Calculated properties

Compound  Symmetry  Functional  Lowest optical phonon at the zone centre (negative if imaginary) [cm⁻¹]
BaNi3  R-3m  DFT-r2SCAN  45.48
Ge3P2As  C2/m  PET-OMAD-S (machine-learned potential)  56.94